Calculated properties

- Ge2SnS2Se4 [P3m1, trigonal]: HSE06+D3(BJ) calculated direct gap Eg,dir 1.069 eV, reciprocal of the direction-averaged inverse hole effective mass 0.435 m_e
- Al2In3AsSb4 [R3m, rhombohedral]: HSE06 calculated direct gap Eg,dir 0.344 eV
- RbScSe2 [R-3m]: GW (G₀W₀@PBEsol) calculated direct gap Eg,dir 3.429 eV
- Si3Ge7 [R3m], -1% biaxial strain in the (0001) plane: GFN1-xTB (tight binding) calculated direct gap Eg,dir 0.269 eV